{"compound": "trigonal GaInCu2O4", "space_group": "P-3m1", "system": "using the Cu2InAlO4 cell parameters", "method": "DFT (LDA)", "computed smallest valence-to-conduction band gap at the same k-point [eV]": 1.299}
{"compound": "tetragonal Au8O3S", "space_group": "P-42m", "system": "-0.8% (001) biaxial strain", "method": "HSE06@PBE", "computed smallest valence-to-conduction band gap at the same k-point [eV]": 1.420}
{"compound": "MgSnO2", "space_group": "P4mm", "method": "vdW-DF-cx", "computed smallest valence-to-conduction band gap at the same k-point [eV]": 1.814}
{"compound": "trigonal Ba2NF", "space_group": "P-3m1", "method": "HSE06@PBE", "computed smallest valence-to-conduction band gap at the same k-point [eV]": 2.706}